DFT results

BEEF-vdW run on WMoVSe6, neutral molybdenum-on-selenium antisite (next to 2 Mo and 1 W) in a sheet, 27-atom cell finished: calculated gap between filled and empty levels = 0.171 eV
r2SCAN run on trigonal BaMnPtO6 in No. 149, neutral platinum-on-manganese antisite, 54-atom cell finished: mean outward shift of the defect site's first shell of neighbours = 0.099 Å, largest shift of a host atom = 0.120 Å
PBEsol run on trigonal Zr5Te6 in No. 164, iron incorporated on the zirconium sublattice (site 1 of 4), 1 in 15 finished: density of states within about 0.4 eV of the Fermi level = 0.670 states/eV per atom, spin polarisation near the Fermi level = -0.97 %, net spin moment of the cell = 2.554 μB, largest spin moment on one atom = 2.470 μB
HSE06 run on monoclinic ordered Sn0.125Ge0.6875Si0.1875 in No. 6, neutral silicon-on-germanium antisite (site 5 of 11), 32-atom cell, from the pure elements (remark: doubtful: it includes the strain energy of another functional's geometry) finished: formation energy = 0.13 eV